[r²SCAN] gamma-cesium lead iodide in Pnma: electron effective mass = 0.54 m_e
[vdW-DF2] Cd3Mg2STe4 in Cm: electron effective mass = 0.11 m_e
[EV93] BiO3Sr in R3: electron effective mass = 2.43 m_e
[GGA-PBEsol] CdHg2S5Zn2 in R3m (remark: doubtful: the gap is so narrow that the bands may be inverted): electron effective mass = 0.06 m_e
[HSE] germanium diiodide (GeI2) in P6_3mc, nanosheet, 4 monolayers: electron effective mass = 0.22 m_e
[HSE06+D3] Ga2STe in C2/m: electron effective mass = 0.30 m_e
[mTASK] SrPb2Te2Se in Immm: electron effective mass = 0.23 m_e
[WC] Pb2CdSeTe2 in P3m1 (remark: doubtful: the gap is so narrow that the bands may be inverted): electron effective mass = 0.19 m_e
[r2SCAN+D3(BJ)] AsCuO2 in P-1, nanosheet, 1-layer: electron effective mass = 1.37 m_e
[PBEsol+D3(BJ)] ClSbSe in R-3m, nanosheet, 3 monolayers: electron effective mass = 0.18 m_e
[LDA] SiAsS in P-1, sheet, 1 layer: electron effective mass = 0.30 m_e
[GGA-PBEsol] Cu2MgS4Ti in I-4 (remark: doubtful): electron effective mass = 1.37 m_e
[HISS] Br6Mn2Pb in C2/m, nanosheet, 2 monolayers: electron effective mass = 2.21 m_e
[r2SCAN+D3(BJ)] BiBr6Rh in C2, nanosheet, 2 monolayers: electron effective mass = 3.14 m_e
[HSE06+D3] Ga2I6Sn in R3, nanosheet, 2 monolayers (remark: doubtful): electron effective mass = 0.42 m_e
[OFR2] ZnGePAs in Cc: electron effective mass = 0.07 m_e
[GGA-PBEsol] F4H2HfK2 in Amm2: electron effective mass = 0.96 m_e
[r2SCAN+D3(BJ)] Al3GaTeSeS2 in Cm (remark: doubtful): electron effective mass = 0.48 m_e
[r2SCAN+D3(BJ)-ATM] AlClHgS in P3m1 (remark: doubtful: it relaxed to a cell whose proportions differ from the given one's by over 8%): electron effective mass = 0.34 m_e
[HSE06+D3] MgSnSi2O6 in R3, sheet, 3 layers: electron effective mass = 1.04 m_e
[WC] AsBa3Na3Sb2 in P-62m: electron effective mass = 0.17 m_e
[OFR2] Ag2BiO2S2Sb in Imma: electron effective mass = 0.27 m_e
[r²SCAN] BaCaCdPAs in Cmc21: electron effective mass = 0.36 m_e
[rev-vdW-DF2] hafnium trisulfide (HfS3) in P2_1/m: electron effective mass = 0.64 m_e